rMS-RPBEl run on tetragonal Fe4NiAl5 in P4/mmm finished: N(E) within ~0.2 eV of EF = 0.844 states/eV per atom, near-EF spin polarization = -63.54 %, largest atomic spin magnetic moment = 0.723 μB
PBEsol+DMFT run on ZrTiZnGa in I-4m2, -1.2% biaxial strain in the (001) plane finished: max. long-lived d moment (PM state) = 0.308 μB, largest instantaneous d-shell magnetic moment = 1.679 μB, quasiparticle mass enhancement 1/Z = 1.191